{"compound": "Ba3OTe2", "space_group": "Pnma, No. 62", "method": "r²SCAN", "ΔHf [eV atom⁻¹]": -2.3}
{"compound": "Cu2CdCl4", "space_group": "P-42m, No. 111", "method": "HSE06", "ΔHf [eV atom⁻¹]": -0.9}